Simulation summary

Within TASK, missing O atom with S added, near the boundary of amorphous SiO2 on amorphous InGaZnO4 (model 2) (0.4 Å into the amorphous SiO2 from interface 1) (remark: one site in one model; one charge is only metastable; the defect moves or rebonds away from this site; includes a wider rearrangement of the stack; the same calculation in HSE06 missed its lab check) is found to have a transition level above valence band of amorphous InGaZnO4 (+3/+2) of -0.04 eV.